Task: estimate the DFT-PBEsol result for Ba₄Si₃GeO₁₂ (P1).
Answer: energy relative to the composition-weighted average of BaGeO₃ and BaSiO₃ in their P212121 forms 2.206 meV/atom and hole conductivity effective mass (directional harmonic mean) 3.504 mₑ